Formula & Symmetry & System & Theory & Hole effective mass (harmonic mean over directions) [m0] \\
\hline
CsICl$_{6}$ & R$\bar{3}$m & - & mBEEF & 1.282 \\
Sb$_{2}$S$_{3}$ & P2$_{1}$/m & isolated sheet, 1 layer & r²SCAN+D3(BJ) & 0.166 \\